| formula | case | functional | remark | result |
|---|---|---|---|---|
| Ag at the coincidence-site interface formed by Mo(110) and wurtzite-type AlN(000-1) with N termination | one solute per 0.84 nm² of interface, lattice-matched at 6:5 surface cells with a 19.5° twist, mismatch strain of 1.4% and -0.6% taken up by AlN | GGA-PBEsol | not checked against measurements; an idealized interface, with no sites tried inside the AlN | segregation energy from a substitutional site in bulk Mo (negative if bound) (most stable site) -0.94 eV |
| Ni at the Σ11 (332) symmetric tilt grain boundary about [1-10] in bcc Mo | Mo-site substitution at the loosest site, GB area per solute 0.93 nm² | r²SCAN | this method missed its lab check | segregation energy from a substitutional site in bulk Mo (negative if bound) -0.29 eV |
| Zr at the coincidence boundary between Mo (110) and TiN (001) | one solute per 0.84 nm² of interface, lattice-matched at 12:10 surface cells with a 26.2° twist, mismatch strain of -1.9% and -4.1% taken up by TiN | r²SCAN | not checked against measurements; an idealized interface, with no sites tried inside the TiN | segregation energy from a substitutional site in bulk Mo (negative if bound) (most stable site) -0.81 eV |
| Ar at the Mo(110)/bcc Ta(110) coincidence interface | solute on the most compressed Mo position, 1 solute per 0.63 nm² of interface area, 9:8 surface unit-cell matching, 19.5° relative rotation, Ta strains 1.1% and 1.1% | r²SCAN | not checked against measurements; an idealized interface, with no sites tried inside the Ta; an atom of the conductor has entered the other material | segregation energy from a substitutional site in bulk Mo (negative if bound) 0.03 eV |
| Mn at the coincidence interface of Mo(110) with two sheets of graphene | a single solute atom per 1.12 nm², 16:22 in-plane cell ratio, misoriented by 6.2°, graphene strained -0.1%/-2.6% | r2SCAN+rVV10 | not checked against measurements; an idealized interface, with no sites tried inside the graphene | segregation energy from a substitutional site in bulk Mo (negative if bound) (most stable site) -0.63 eV |